formula	system	theory	remark	result
AlMe3 adsorbed on bare Ni(111)	coverage 1.20 per nm², intact	rev-vdW-DF2	at best metastable, as a reacted form is lower in r2SCAN+rVV10	shortest bond from adsorbate Al to surface Ni 2.37 Å
AlHMe2 adsorbed on bare NiAl(110)	molecularly adsorbed at 1.08 per nm²	r²SCAN+rVV10	partly dissociated, with a bond stretched by over 18%	shortest bond from adsorbate Al to surface Ni 2.52 Å; shortest bond from adsorbate H to surface Ni 1.52 Å; largest change in Al-H bond length on adsorption 0.330 Å; largest change in Al-C bond length on adsorption 0.032 Å
AlMe3 adsorbed on bare NiO(100)	coverage 0.73 per nm², intact	r²SCAN+rVV10	no Hubbard U	shortest bond from adsorbate Al to surface Ni 2.58 Å; shortest bond from adsorbate C to surface Ni 2.26 Å; shortest bond from adsorbate Al to surface O 1.83 Å; largest change in Al-C bond length on adsorption 0.097 Å; largest change in C-H bond length on adsorption 0.013 Å
AlEt3 adsorbed on bare NiSi(010), in the setting Pnma, whose b is the shortest axis	molecularly adsorbed at 0.89 per nm²	rev-vdW-DF2	may include a relaxation of the slab itself; the thin slab distorts; the surface is metastable, as it has a lower form; at best metastable, as a reacted form is lower in r2SCAN+rVV10	shortest bond from adsorbate Al to surface Ni 2.46 Å